Calculated properties

TASK on r²SCAN geometries predicts that InGaZnO4 (R3m) with Sb on 6.25% of the In sites (7.7×10²⁰ cm⁻³) (crystal with Ga and Zn in separate layers, periodic array of neutral dopants, at the undoped r2SCAN lattice, no spin-orbit coupling) (remark: not checked against measurements) has a calculated mean energy of the Sb s level in the gap (above the valence band edge) of 1.76 eV, a calculated bottom of the Sb s level in the gap (above the valence band edge) of 1.61 eV, a calculated top of the Sb s level in the gap (above the valence band edge) of 1.79 eV, a filling of the Sb s level in the gap of 100 % and a share on Sb of the Sb s level in the gap of 32 %.